When Ru₂IrNi₂Al₅ (space group P4mm) (uniaxial strain ∥ [100]: -3%) is calculated with DFT (r2SCAN), the electrical resistivity at 300 K is 11.8 uOhm cm.
We ran DFT (PBEsol) on La₂Pt (space group I4/mcm) and found that its electrical resistivity at 300 K is 91.4 uOhm cm.